Computed values

* m-hafnium(IV) oxide, Nᵢ, charge +2, C1 symmetry, local vibrational mode: the highest of 2: DFT (r2SCAN) (remark: its lab check passed, but had no case like this) isotopic shift in harmonic frequency on replacing the defect's ¹⁴N with ¹⁵N -23.0 cm-1
* a single Mo adatom on Cu(111) with Si in a quarter of its top layer: r2SCAN+rVV10 (remark: not checked against measurements; functionals disagree on its spin; the added element's arrangement is assumed) lowest hopping diffusion barrier 0.326 eV
* ordered In₀.₁₂₅Al₀.₈₇₅N (space group No. 8), Sn_Al, ordered alloy, Wyckoff position 2a, coordinated by 4 N at an average distance of 1.91 Å: hybrid DFT (HSE06) (remark: a lower state may be missing; a further charge may be stable; this method missed its lab check) highest stable charge state 1 e, lowest thermodynamically stable charge state -1 e
* AlMe3 adsorbed on Si(111), with one OH on each top Si atom, coverage 0.87 × 10¹⁴ cm⁻², molecular state: RPA+rSE@PBEsol//r2SCAN+rVV10 (remark: not checked against measurements; an idealized termination; counts from the monomer, though the vapour can be largely dimers) electronic adsorption energy ΔE_ads, exothermic negative -1.16 eV
* reaction Ir(hfac)(CO)2* → Ir(hfac)(CO)* + CO* on Ir(111), hfac: hexafluoroacetylacetonate: optB88-vdW//rev-vdW-DF2 (remark: this method puts whole depositions too far uphill) reaction energy E_rxn, non-interacting separate adsorbates -0.20 eV
* reaction Al(C2H5)2(Cp)* → Al(C2H5)2* + (Cp)* on Al-terminated γ-TiAl(110): harmonic transition-state theory on RPBE//rev-vdW-DF2 (remark: no saddle was found on the path; a reactant or product has no intact minimum; further bonds break past the saddle; the reactant is unbound in this method, so this means little) log10 of the rate constant of the forward reaction in s⁻¹ at 200 °C 11.3, log10 of the rate constant of the forward reaction in s⁻¹ at 300 °C 11.7, log10 of the rate constant of the forward reaction in s⁻¹ at 400 °C 12.1
* reaction HI* → H* + I* on Sc/Si-terminated ScSi(010) (axes c < a < b): harmonic transition-state theory on r2SCAN+rVV10//rev-vdW-DF2 (remark: the same calculation in rev-vdW-DF2 missed its lab check on barriers; the program warned about an electronic state; the saddle is mainly another motion than the bond's breaking) log10 of the backward rate constant in site⁻¹ s⁻¹ at 300 °C and unit coverages -10.8
* Cl on O's site in amorphous In-Ga oxide (In:Ga = 3:1), at an O site originally bonded to Ga at 1.84 Å, Ga at 1.98 Å, In at 2.24 Å, In at 2.43 Å, Fermi level at the conduction band minimum, against ½Cl2 and ½O2: HISS (remark: a learned potential made the glass; not checked against measurements; one site in one model; includes a lasting rearrangement of the glass) formation energy in charge state +1 2.07 eV, formation energy in charge state -1 2.55 eV
* gaseous AlMe2Et, name: ethyldimethylaluminium: r2SCAN-D4//ωB97X-D3(BJ) (remark: this method's mean absolute error is over its lab check's limit) vertical ionization energy 8.83 eV
* V_Ga close to the interface of amorphous Al₂O₃ deposited on amorphous InGaZnO₄, 0.4 Å deep in a-InGaZnO₄, measured from interface 1: HISS (remark: one site in one model; a metastable level in HSE06; includes a wider rearrangement of the stack; the same calculation in HSE06 missed its lab check) defect level (+2/+1) above EV of a-InGaZnO₄ 1.02 eV, defect level (0/-1) above EV of a-InGaZnO₄ 2.08 eV
* gas-phase reaction BiH2Ph → BiH2 + Ph: ωB97M(2)//PBE0-D3(BJ) (remark: not checked against measurements) bond strength as the dissociation enthalpy at T = 298 K 249.5 kJ mol⁻¹
* V_O defect in amorphous In-Ga-Zn oxide, In/Ga/Zn = 2/3/1, 174-atom supercell, sample 6: hybrid DFT (HSE06) (remark: a learned potential made the glass; not checked against measurements; the RPA puts such levels lower in energy) (+2/0) charge transition level below the conduction band minimum, between the most stable site of each charge state -0.16 eV